Calculated properties

Within DFT-LDA, RuSn8 in P-62m (remark: doubtful: it includes the strain energy of another functional's geometry) is found to have a heat of formation of 0.0 eV per atom.
Within r2SCAN meta-GGA, Fe6Mn3SiGe2 in #71 (remark: doubtful: it includes the strain energy of another functional's geometry) is found to have a heat of formation of 0.0 eV per atom.